First-principles data

HSE06 gives tetragonal ZrPbO4 (#88) a calculated direct gap Eg^dir of 2.94 eV.